Computed values

At the AM05 level, Cu2LuLaO4 [P-3m1] shows a formation energy of -2.22 eV atom⁻¹.
At the HSE06 hybrid DFT level, BiY4AsO4 [Cmmm] shows a formation energy of -2.84 eV atom⁻¹.